DFT results

r²SCAN+rVV10 gives the reaction AlCl3(CO)* + 3 H* (on O) → Al vacancy holding 3 H + AlCl3(CO)(g) at a top Al atom (originally bonded to 3 O) on clean a-Al₂O₃ (1.11 nm² cell) (remark: not checked against measurements; a state may be metastable; one patch of a glass that a learned potential made) an E_des of the etch product of 2.52 eV.